We ran DFT-LDA on a (110) film of ScSe (about 12 Å thick, with Te for the outermost Se) and found that its work function Φ is 3.81 eV.
We ran SevenNet-l3i5 (machine-learned potential) on CdMgO8Sn2Zn2 (space group C2/m) and found that its incompressibility is 135 GPa.
We ran GGA-PBE on the (100) facet of MnP-type GeRh (5.7 Å thick film) and found that its mean NN distance is 2.444 Å, its slab thickness between the outermost nuclei is 4.899 Å and its minimum interatomic distance is 2.433 Å.
We ran r2SCAN meta-GGA on Al4As3BSb2 (space group Imm2) (remark: doubtful: it includes the strain energy of another functional's geometry) and found that its enthalpy of mixing ΔH_mix from the Imm2 end members Al4BSb5 and Al4BAs5 is 37.83 meV/atom.
When Ba2CoMnO5 (space group P4/mmm) is calculated with LDA+U (remark: doubtful), the near-Fermi-level density of states (DOS, window half-width ≈ 0.4 eV) is 0.298 states/eV per atom and the spin polarisation in the vicinity of the Fermi level is -44.96 %.
When the (100) facet of Al4CuPt (space group I422) (9.1 Å thick film) is calculated with GGA-PBE (remark: doubtful: it includes the strain energy of another functional's geometry), the surface energy per unit area is 1.48 J m-2.
When the (110) facet of MoReS2Te2 (space group Imm2) (15.3 Å thick film) is calculated with GGA-PBE, the mean NN distance is 2.485 Å, the slab thickness between the outermost nuclei is 14.56 Å and the minimum interatomic distance is 2.289 Å.
We ran DFT-LDA on the (11-20) facet of AlGa2In2P5 (space group R3m) (6.0 Å thick film) (remark: doubtful: it includes the strain energy of another functional's geometry) and found that its surface energy per unit area is 0.95 J m-2.
We ran GGA-PBEsol on a W_V^× center in N3VW2 (space group P-6m2) (supercell size: 24 atoms) and found that its near-Fermi-level density of states (DOS, window half-width ≈ 0.4 eV) is 0.472 states/eV per atom.
When the (100) surface of CaMnO3 (space group Pnma) (10.6 Å film) is calculated with DFT-LDA (remark: not the ground state), the maximum local spin moment is 2.561 μB.
We ran GGA-PBEsol on the (100) surface of Cu2CdTiS4 (space group I-42m) (13.6 Å film) and found that its mean NN distance is 2.260 Å, its slab thickness between the outermost nuclei is 13.79 Å and its minimum interatomic distance is 2.143 Å.
When the (110) facet of Ge (space group Ia-3) (7.4 Å film with H-terminated surfaces) is calculated with r2SCAN meta-GGA, the calculated energy gap is 0.83 eV.